DFT results

- HgSe₂Te₂Zn₃ (space group Pmm2), +1.5% uniaxial strain along [100]: PET-MAD-S 1.6+D3(BJ) (machine-learned potential) energy relative to the unstrained cell 1.130 meV/atom, uniaxial stress, positive in tension 0.891 GPa
- BaCuF₄ (space group Cmc2₁), +2% uniaxial strain along [100]: PET-OMat-S (machine-learned potential) energy relative to the unstrained cell 0.478 meV/atom, uniaxial stress, positive in tension 0.521 GPa